DFT results

Lu2Ni2Al in Immm; r2SCAN with spin–orbit coupling (remark: not checked against measurements); Fermi surface area summed over both spins 22.1 Å⁻²; mean Fermi velocity 5.16 ×10⁵ m/s; density of states at the Fermi level 0.514 states/(eV atom)
Ca2Pt2Cd in Immm; r2SCAN with spin–orbit coupling (remark: not checked against measurements); Fermi surface area summed over both spins 19.1 Å⁻²; mean Fermi velocity 7.19 ×10⁵ m/s; density of states at the Fermi level 0.391 states/(eV atom)